Ga9Ir3Sr2 (No. 15) by r2SCAN => V/N 17.6 Å3/atom
KAgF3 (Pnma) by r2SCAN => distance to the convex hull 0.0 meV atom⁻¹, density 4.21 g/cm3
AuAsSe (No. 29) by r2SCAN+rVV10 => density of states effective mass of holes 1.6 m_e, valence-band effective DOS at 300 K 5.1e+19 cm⁻³, ΔE(VB1–VB2) 0.33 eV
MgAg3Ga2 (Cmmm) by r2SCAN => incompressibility 82 GPa